First-principles data

LDA run on SrPdIn (P6̄2m), (101̄0)-oriented surface, film 19.6 angstroms in thickness (remark: doubtful: it includes the strain energy of another functional's geometry) finished: surface energy = 0.91 J/m2
PET-OMat-S (machine-learned potential) run on MgScGa (Pnma), (100) surface, 13.0 Å film finished: surface energy = 1.16 J/m2
HSE12s run on SrZn₂Ge₂ (P4/nmm), (100)-oriented surface, film 4.3 angstroms in thickness (remark: doubtful: it includes the strain energy of another functional's geometry) finished: surface energy = 0.80 J/m2
LDA run on La₂SbTe₃ (P4/nmm), (100)-oriented surface, film 11.1 angstroms in thickness (remark: doubtful: it includes the strain energy of another functional's geometry) finished: surface energy = 0.88 J/m2
r2SCAN run on BaIrAlO₆ (P312), (112̄0)-oriented surface, film 7.6 angstroms in thickness finished: surface energy = 0.75 J/m2
MACE-MPA-0 (machine-learned potential) run on YHf₄Co₅ (P4/mmm), (101)-oriented surface, film 9.2 angstroms in thickness finished: surface energy = 2.00 J/m2
HSE06 run on Ru3Ni (P-6m2), (11-20) surface, 8.0 Å film (remark: doubtful: it includes the strain energy of another functional's geometry) finished: surface energy = 3.32 J/m2
r2SCAN run on InGa2AlS6 (C2/c), (001) surface, 9.3 Å film finished: surface energy = 0.50 J/m2
r2SCAN run on La₃NiCu₃ (C2/m), (001)-oriented surface, film 14.5 angstroms in thickness finished: surface energy = 0.98 J/m2
PET-OMat-S (machine-learned potential) run on ZrCuGa (Pnma), (100)-oriented surface, film 12.9 angstroms in thickness finished: surface energy = 1.88 J/m2
PET-OMAD-S (machine-learned potential) run on strontium arsenide (Immm), (100)-oriented surface, film 13.7 angstroms in thickness finished: surface energy = 0.68 J/m2
HISS run on YCo₂In (Pmma), (001)-oriented surface, film 21.2 angstroms in thickness (remark: doubtful: it includes the strain energy of another functional's geometry) finished: surface energy = 1.11 J/m2
r2SCAN+SOC run on CaHfIr (P4/nmm), (100)-oriented surface, film 9.0 angstroms in thickness (remark: doubtful: it includes the strain energy of another functional's geometry) finished: surface energy = 1.29 J/m2
HSE06 run on La₃Ni₄Si₂ (C2/m), (010)-oriented surface, film 4.0 angstroms in thickness (remark: doubtful: it includes the strain energy of another functional's geometry) finished: surface energy = 1.23 J/m2
HISS run on ZrIrP (Pnma), (100)-oriented surface, film 13.0 angstroms in thickness (remark: doubtful: it includes the strain energy of another functional's geometry) finished: surface energy = 2.69 J/m2
PET-OMat-S+D3(BJ) (machine-learned potential) run on SrNiF₄ (Cmc2₁), (010)-oriented surface, film 7.2 angstroms in thickness (remark: not the ground state) finished: surface energy = 0.53 J/m2
r2SCAN+SOC run on VPt₂Pd₆ (Fmmm), (100)-oriented surface, film 5.8 angstroms in thickness (remark: doubtful: it includes the strain energy of another functional's geometry) finished: surface energy = 1.94 J/m2
MACE-MPA-0 (machine-learned potential) run on KCuH2 (C2/m), (110) surface, 12.5 Å film (remark: doubtful) finished: surface energy = 0.44 J/m2
r2SCAN+rVV10 run on Ga₃Al₂As₃Sb₂ (Cm), (010)-oriented surface, film 6.2 angstroms in thickness finished: surface energy = 0.83 J/m2
PBEsol run on TiNbMoAl (P4mm), (110)-oriented surface, film 6.9 angstroms in thickness finished: surface energy = 2.38 J/m2
PET-MAD-S 1.6 (machine-learned potential) run on BeZnSe2 (Pmn21), (100) surface, 9.5 Å film finished: surface energy = 0.45 J/m2
vdW-DF-cx run on RhNbO₄ (P2/c), (001)-oriented surface, film 5.1 angstroms in thickness (remark: doubtful: it includes the strain energy of another functional's geometry) finished: surface energy = 1.63 J/m2
WC run on Ag₄Al (I4/m), (110)-oriented surface, film 4.5 angstroms in thickness (remark: doubtful: it includes the strain energy of another functional's geometry) finished: surface energy = 1.23 J/m2
PET-OMat-S (machine-learned potential) run on Ti3ZnAl (Cmcm), (110) surface, 7.6 Å film finished: surface energy = 1.83 J/m2